Simulation summary

Task: estimate the WC result for Cu<sub>Au</sub><sup>×</sup> in cubic LaAuCu<sub>4</sub> [F-43m] (24-site supercell).
Answer: DOS near E<sub>F</sub> (about ±0.4 eV) 0.456 states/eV per atom

Task: estimate the DFT-r2SCAN result for LaZnSi [P-6m2].
Answer: DOS near E<sub>F</sub> (about ±0.4 eV) 0.600 states/eV per atom

Q: What does r2SCAN+D3(BJ) give for Cu<sub>Rh</sub><sup>×</sup> in trigonal Rh<sub>2</sub>Cu [P-3m1] (27-site supercell)?
A: The DOS near E<sub>F</sub> (about ±0.4 eV) is 1.127 states/eV per atom.

Task: estimate the DFT-HSE06 result for Pt<sub>Pd</sub> (site 2 of 2) in D022 TaPd<sub>3</sub> (site fraction 1/27).
Answer: DOS near E<sub>F</sub> (about ±0.4 eV) 0.277 states/eV per atom

Q: What does HSEsol give for Hf<sub>Zr</sub> (10-fold site) in orthorhombic Zr<sub>2</sub>CuSi<sub>4</sub> [Cmcm] (dopant: Hf, 12.5%)?
A: The DOS near E<sub>F</sub> (about ±0.4 eV) is 0.204 states/eV per atom.

Q: What does DFT-PBEsol give for Cu<sub>Pd</sub> (4-fold site) in tetragonal Pd<sub>3</sub>Te<sub>4</sub> [I4<sub>1</sub>/amd] (site fraction 1/12)?
A: The DOS near E<sub>F</sub> (about ±0.4 eV) is 0.549 states/eV per atom.

Q: What does DFT-r2SCAN give for V<sub>Rh</sub><sup>×</sup> (site 1 of 3) in orthorhombic Sr<sub>3</sub>Rh<sub>8</sub>B<sub>6</sub> [Fmmm] (34-site supercell)?
A: The DOS near E<sub>F</sub> (about ±0.4 eV) is 0.280 states/eV per atom.

Q: What does vdW-DF-C09 give for Hf<sub>Nb</sub> in cubic NbMo [Pm-3m] (dopant: Hf, 25%)?
A: The DOS near E<sub>F</sub> (about ±0.4 eV) is 0.976 states/eV per atom.

Task: estimate the DFT-r2SCAN result for Au<sub>Cu</sub> in monoclinic Ni<sub>2</sub>CuBi<sub>4</sub> [P2<sub>1</sub>/m] (site fraction 1/4) (remark: doubtful: the cells may differ in a second way, such as a distortion that only some of them made, so their differences needn't come from the stated change).
Answer: DOS near E<sub>F</sub> (about ±0.4 eV) 0.356 states/eV per atom

Task: estimate the DFT-r2SCAN result for Cr substituting for Mn in MnGaGe [P4/nmm] (1 in 8).
Answer: DOS near E<sub>F</sub> (about ±0.4 eV) 0.354 states/eV per atom, spin polarisation of the electronic states near the Fermi level 21.32 %, total spin magnetic moment of the cell 17.61 μB and largest on-site spin moment 2.661 μB

Q: What does rev-vdW-DF2 give for a neutral Ti-on-Ir antisite in TiIrSi [P31m] (27-atom cell) (remark: doubtful: the average over energy may be far from the value at the Fermi level itself, and can even change the other way)?
A: The DOS near E<sub>F</sub> (about ±0.4 eV) is 0.626 states/eV per atom.

Task: estimate the PBEsol+D3(BJ) result for tetragonal Ba<sub>3</sub>LaAu<sub>4</sub> [P4/mmm].
Answer: DOS near E<sub>F</sub> (about ±0.4 eV) 0.764 states/eV per atom

Q: What does HSE06+D3(BJ) give for F<sub>S</sub> in trigonal HfTaSSe<sub>3</sub> [P3m1] (site fraction 1/4) (remark: doubtful: the average over energy may be far from the value at the Fermi level itself, and can even change the other way)?
A: The DOS near E<sub>F</sub> (about ±0.4 eV) is 0.232 states/eV per atom.

Task: estimate the DFT-r2SCAN result for Pd<sub>Ag</sub> in tetragonal Y<sub>4</sub>AgIn [P4/mmm] (site fraction 1/4).
Answer: DOS near E<sub>F</sub> (about ±0.4 eV) 1.118 states/eV per atom

Task: estimate the WC result for orthorhombic V<sub>5</sub>Co [Cmmm].
Answer: DOS near E<sub>F</sub> (about ±0.4 eV) 1.142 states/eV per atom

Q: What does r2SCAN+SOC give for Si substituting for Ge in MgLu2Ge2 [P4/mbm] (1 in 12)?
A: The DOS near E<sub>F</sub> (about ±0.4 eV) is 0.253 states/eV per atom.

Q: What does DFT-r2SCAN give for V<sub>Sb</sub><sup>×</sup> (5-fold site) in tetragonal Sr<sub>2</sub>CaPd<sub>4</sub>Sb<sub>3</sub> [P-4m2] (30-site supercell)?
A: The DOS near E<sub>F</sub> (about ±0.4 eV) is 0.435 states/eV per atom.

Q: What does DFT-HSE06 give for monoclinic Ba<sub>6</sub>RuPtPd<sub>8</sub>Au<sub>8</sub> [P2]?
A: The DOS near E<sub>F</sub> (about ±0.4 eV) is 0.263 states/eV per atom and the excess enthalpy over a mechanical mixture of P2 Ba<sub>3</sub>PtPd<sub>4</sub>Au<sub>4</sub> and P2 Ba<sub>3</sub>RuPd<sub>4</sub>Au<sub>4</sub> is -7.623 meV atom⁻¹.

Task: estimate the HSEsol result for tetragonal Hf<sub>2</sub>Pd<sub>9</sub>Bi [P4/mmm].
Answer: DOS near E<sub>F</sub> (about ±0.4 eV) 0.275 states/eV per atom

Task: estimate the rev-vdW-DF2 result for trigonal La<sub>2</sub>SbBr<sub>2</sub> [P-3m1].
Answer: DOS near E<sub>F</sub> (about ±0.4 eV) 0.465 states/eV per atom

Task: estimate the DFT-HSE06 result for a neutral Al vacancy (13-fold site) in CoAl4 [I4/mmm] (25-atom cell).
Answer: DOS near E<sub>F</sub> (about ±0.4 eV) 0.299 states/eV per atom

Task: estimate the PBEsol+SOC result for 1T-PtSe<sub>2</sub> [P-3m1].
Answer: DOS near E<sub>F</sub> (about ±0.4 eV) 0.260 states/eV per atom

Q: What does DFT-r2SCAN give for H<sub>N</sub> (site 2 of 3) in hexagonal TiNb<sub>2</sub>N<sub>3</sub> [P-6m2] (dopant: H, 16.7%)?
A: The DOS near E<sub>F</sub> (about ±0.4 eV) is 0.369 states/eV per atom.

Q: What does DFT (LDA) give for Cl<sub>Se</sub> (site 1 of 2) in rhombohedral Sc<sub>8</sub>As<sub>3</sub>PSe<sub>4</sub> [R-3m] (site fraction 1/8)?
A: The DOS near E<sub>F</sub> (about ±0.4 eV) is 0.444 states/eV per atom.

Q: What does DFT-HSE06 give for C<sub>N</sub><sup>×</sup> (site 2 of 2) in trigonal Nb<sub>8</sub>CN<sub>3</sub> [P-3m1] (48-site supercell)?
A: The DOS near E<sub>F</sub> (about ±0.4 eV) is 0.348 states/eV per atom.

Task: estimate the optPBE-vdW result for Co4Pd4PtNi4 [I4/m].
Answer: DOS near E<sub>F</sub> (about ±0.4 eV) 1.219 states/eV per atom, spin polarisation of the electronic states near the Fermi level -63.72 % and largest on-site spin moment 1.834 μB

Q: What does optPBE-vdW give for Ga<sub>Ge</sub> in hexagonal Mg<sub>4</sub>Ir<sub>2</sub>GeSi [P-6m2] (site fraction 1/4)?
A: The DOS near E<sub>F</sub> (about ±0.4 eV) is 0.345 states/eV per atom.

Task: estimate the PBEsol+SOC result for Cd<sub>Ag</sub> in cubic CrAg<sub>3</sub>Se<sub>4</sub> [P-43m] (dopant: Cd, 16.7%).
Answer: DOS near E<sub>F</sub> (about ±0.4 eV) 0.362 states/eV per atom, total spin magnetic moment of the cell 3.057 μB, largest on-site spin moment 1.933 μB and largest orbital moment magnitude on any atom 0.021 μB

Task: estimate the DFT-PBEsol result for monoclinic Nb<sub>4</sub>CoPt<sub>3</sub>Ge<sub>4</sub> [Pm].
Answer: DOS near E<sub>F</sub> (about ±0.4 eV) 0.625 states/eV per atom and excess enthalpy over a mechanical mixture of Pnma NbCoGe and Pnma NbPtGe -1.126 meV atom⁻¹

Q: What does DFT-HSE06 give for C<sub>N</sub> (site 7 of 8) in trigonal Hf<sub>6</sub>ZrNbN<sub>8</sub> [P3m1] (dopant: C, 12.5%)?
A: The DOS near E<sub>F</sub> (about ±0.4 eV) is 0.189 states/eV per atom.

Q: What does DFT-PBEsol give for V9ZnSi17 [C2]?
A: The DOS near E<sub>F</sub> (about ±0.4 eV) is 0.461 states/eV per atom.

Task: estimate the DFT-r2SCAN result for W substituting for V (site 2 of 4) in Nb3V8Al [P3m1] (1 in 24).
Answer: DOS near E<sub>F</sub> (about ±0.4 eV) 1.067 states/eV per atom